monoclinic Hf2ZrC2 [C2/m] was studied in r2SCAN, intrinsic part, bands filled at 300 K, where its spin Hall conductivity in r2SCAN equals -163 ħ/e S/cm and its spin Hall conductivity in r2SCAN with the spin along its own flow equals 159 ħ/e S/cm. Within r2SCAN, intrinsic part, bands filled at 300 K, hexagonal Ni2Bi3 [P6_3/mmc] is found to have a spin Hall conductivity in r2SCAN of 497 ħ/e S/cm and a spin Hall conductivity in r2SCAN with the spin along its own flow of 114 ħ/e S/cm. Within r2SCAN, intrinsic part, bands filled at 300 K, monoclinic Hf4BN3 [C2/m] is found to have a spin Hall conductivity in r2SCAN of -50 ħ/e S/cm and a spin Hall conductivity in r2SCAN with the spin along its own flow of 160 ħ/e S/cm. Within r2SCAN, intrinsic part, bands filled at 300 K, Sc4TaN5 [I4/m] is found to have a spin Hall conductivity in r2SCAN of -41 ħ/e S/cm and a spin Hall conductivity in r2SCAN with the spin along its own flow of 47 ħ/e S/cm.